First-principles data

Task: estimate the r²SCAN result for P on O's site in rutile SnO2 [P42/mnm] (charge +5, P relaxed off the site, like an interstitial beside a vacancy) (remark: its structure depends on the supercell's size).
Answer: phosphorus–tin separation (3rd closest Sn atom neighbouring P or its initial position) 3.48 angstrom, stretching constant k(P–Sn) for the 3rd nearest Sn among atoms neighboring P or its starting site 1.9 eV/Å², phosphorus–oxygen separation for the 4th closest O in the combined coordination environment of P and its unrelaxed site 3.71 angstrom and P–O bond-stretching force constant (4th closest O atom among the neighbours of P and of its original site) -0.6 eV/Å²